Computed values

Q: What does r²SCANh give for NiCrTiS₄ (Cm)?
A: The largest atomic magnetic moment is 2.79 μ_B, the μ_0M_s is 0.00 T and the min(E_non-FM) − EFM is -10 meV per magnetic atom.

Q: What does r²SCAN give for RbInTe (Pnma)?
A: The E_f is -0.76 eV atom⁻¹.

Q: What does HSE give for Cs2AgMnCl6 (I4/mmm)?
A: The mean atomic volume is 28.5 A^3/atom.

Task: estimate the r²SCAN+rVV10 result for the (010) surface of HgSbAs (I212121) (remark: perhaps lowered by a distortion).
Answer: specific surface energy 0.43 J/m^2

Q: What does r²SCAN give for the (301) Fe₂CoB₂ surface (P4/mbm)?
A: The workfunction is 4.89 eV.

Task: estimate the r²SCAN result for the (001) RbNaZn₃O₄ surface (Cm).
Answer: specific surface energy 0.60 J/m^2

Task: estimate the r²SCAN result for the (105) surface of La2Co2O3S2 (I4/mmm).
Answer: ionization energy 4.11 eV

Q: What does HSE give for NdOsI (P3̄m1) (remark: 4f levels left out)?
A: The calculated electronic band gap is 0.00 eV.

Task: estimate the r²SCAN result for FeIr₁₀B₃ (Fm3̄m).
Answer: largest atomic magnetic moment 3.55 μ_B, μ_0M_s 0.21 T, magnitude of the spin polarization at the Fermi level 14 % and min(E_non-FM) − EFM 26.9 meV per magnetic atom

Q: What does r²SCAN give for MnSiB (P2₁/m)?
A: The bulk elastic modulus is 211 GPa.

Q: What does r²SCAN give for Mg2Mn3O7 (P-1)?
A: The E_f is -2.35 eV atom⁻¹.

Task: estimate the r²SCAN result for Ag₃ZrTe₄ (P4̄3m).
Answer: magnetic moment per atom 0.00 Bohr magnetons per atom

Q: What does r²SCAN+U give for Cu5O2(PO4)2 (P-1)?
A: The E_f is -1.54 eV atom⁻¹.

Task: estimate the r²SCAN result for the (110) surface of tolovkite (IrSbS) (P213).
Answer: specific surface energy 1.62 J/m^2

Task: estimate the r²SCAN+rVV10 result for RuC₄O₄F₆ (P1̄) (remark: the magnetic order is undecided).
Answer: magnetic moment per atom 0.07 Bohr magnetons per atom

Q: What does r²SCAN give for the (001) BaSrAuN surface (Cmcm)?
A: The specific surface energy is 0.46 J/m^2.